DFT results

DD-RSH-CAM gives Mo on Ta's site in Aurivillius-phase SrBi2Ta2O9 (space group Cmc21) a closest molybdenum–oxygen distance, charge state +1 of 1.74 Å, a Mo displacement from the ideal lattice site, charge state +1 of 0.06 Å, a closest molybdenum–oxygen distance, charge state 0 of 1.73 Å, a Mo displacement from the ideal lattice site, charge state 0 of 0.03 Å, a closest molybdenum–oxygen distance, charge state -1 of 1.90 Å and a Mo displacement from the ideal lattice site, charge state -1 of 0.02 Å.